When LuSF in R-3m is calculated with r²SCAN, the C11 is 165 GPa, the C12 is 52.0 GPa, the C13 is 48.9 GPa, the C33 is 183 GPa, the C44 is 30.4 GPa and the C14 is -12.3 GPa.
We ran r²SCAN on ordered YSe0.75S0.25 in Pm-3m and found that its C11 is 216 GPa, its C12 is 23.5 GPa and its C44 is 18.8 GPa.
When YCuS2 in P2/m is calculated with r²SCAN, the C46 is 9.0 GPa.
We ran r²SCAN on PbPt2O4 in P-1 and found that its C24 is 9.9 GPa, its C25 is 2.9 GPa, its C26 is -0.6 GPa, its C34 is 32.4 GPa, its C35 is -3.5 GPa and its C36 is 0.1 GPa.
When BaIr4S8 in C2/m is calculated with r²SCAN, the C46 is 12.7 GPa.
We ran r²SCAN on Cr3CoP4 in Pm and found that its C46 is -9.0 GPa.
We ran r²SCAN on ZnIn2Ga3 in Cm and found that its C11 is 86.7 GPa, its C12 is 49.2 GPa, its C13 is 40.4 GPa, its C22 is 75.2 GPa, its C23 is 28.4 GPa and its C33 is 89.2 GPa.
When TaNb2S6 in C2/m is calculated with r2SCAN+rVV10, the C44 is 40.7 GPa, the C55 is 46.5 GPa, the C66 is 30.5 GPa, the C15 is 19.8 GPa, the C25 is 9.5 GPa and the C35 is 36.1 GPa.
When Ba2PtSn6 in P-3m1 is calculated with r²SCAN, the C11 is 48.8 GPa, the C12 is 13.4 GPa, the C13 is 25.5 GPa, the C33 is 92.9 GPa, the C44 is 25.3 GPa and the C14 is 0.0 GPa.
When Ni(UO2)2(PO4)2·12H2O in P-1 is calculated with r2SCAN+U+rVV10, the C11 is 81.5 GPa, the C12 is 2.8 GPa, the C13 is 18.5 GPa, the C22 is 82.9 GPa, the C23 is 15.3 GPa and the C33 is 57.4 GPa.
When C2H3N3O5SZn2 in Pnma is calculated with r2SCAN+rVV10, the C44 is 31.1 GPa, the C55 is 11.3 GPa and the C66 is 19.0 GPa.
When Sr3Sn2As4 in P2_1/c is calculated with r2SCAN+rVV10, the C46 is 7.2 GPa.
When α-LiGaSiO4 is calculated with r²SCAN, the C11 is 154 GPa, the C12 is 78.8 GPa, the C13 is 52.4 GPa, the C33 is 209 GPa, the C44 is 39.0 GPa and the C14 is 0.6 GPa.
When GaAl2Te3 in C2/m is calculated with r2SCAN+rVV10, the C11 is 28.1 GPa, the C12 is 16.9 GPa, the C13 is 11.0 GPa, the C22 is 75.5 GPa, the C23 is 8.9 GPa and the C33 is 56.8 GPa.
We ran r2SCAN+rVV10 on Sr2Sn2AsP in P4mm and found that its C11 is 73.6 GPa, its C12 is 49.9 GPa, its C13 is 10.9 GPa, its C33 is 117 GPa, its C44 is 18.7 GPa and its C66 is 47.4 GPa.
When AsOF in Cc is calculated with r2SCAN+rVV10, the C46 is 0.1 GPa.
When SrIn2S4 in Fddd is calculated with r2SCAN+rVV10, the C11 is 103 GPa, the C12 is 26.0 GPa, the C13 is 22.8 GPa, the C22 is 60.0 GPa, the C23 is 24.2 GPa and the C33 is 68.0 GPa.
We ran r2SCAN+rVV10 on WSe2 in P-6m2 (remark: elastically unstable) and found that its C11 is 186 GPa, its C12 is 36.9 GPa, its C13 is 5.3 GPa, its C33 is 35.5 GPa and its C44 is -7.5 GPa.
We ran r²SCAN on La3SbO7 in P-1 and found that its C11 is 232 GPa, its C12 is 100 GPa, its C13 is 108 GPa, its C22 is 207 GPa, its C23 is 93.0 GPa and its C33 is 244 GPa.
We ran r²SCAN on LaGe in Cmcm and found that its C44 is 41.4 GPa, its C55 is 59.4 GPa and its C66 is 42.6 GPa.
We ran r²SCAN on Sc4AsSe3 in I4/mmm and found that its C11 is 212 GPa, its C12 is 29.1 GPa, its C13 is 30.8 GPa, its C33 is 186 GPa, its C44 is 36.0 GPa and its C66 is 35.9 GPa.
We ran r²SCAN on ZrRh2In2 in P-3m1 and found that its C11 is 197 GPa, its C12 is 112 GPa, its C13 is 102 GPa, its C33 is 213 GPa, its C44 is 46.9 GPa and its C14 is 4.0 GPa.
We ran r²SCAN on La2Ru3IrGe4 in P-4m2 and found that its C11 is 238 GPa, its C12 is 103 GPa, its C13 is 78.2 GPa, its C33 is 177 GPa, its C44 is 70.3 GPa and its C66 is 96.8 GPa.
We ran r²SCAN on Ba2Rh2Cu in Immm and found that its C11 is 108 GPa, its C12 is 47.7 GPa, its C13 is 23.5 GPa, its C22 is 66.6 GPa, its C23 is 36.7 GPa and its C33 is 82.0 GPa.